First-principles data

We ran r2SCAN on HSE06 geometries on W replacing Si (WSi) in β-SiC (3C polytype, charge 0, spin 1, about Td symmetry, nucleus: Si with 4 C at 1.87 to 1.89 Å, 3.12 Å from the atom with the most spin, mean of 12 alike) (remark: the isotropic part lacks core polarization) and found that its isotropic HFCC of ²⁹Si is -31.5 MHz and its anisotropic HF interaction constant b for ²⁹Si (defined by A∥ = a + 2b) is -1.57 MHz.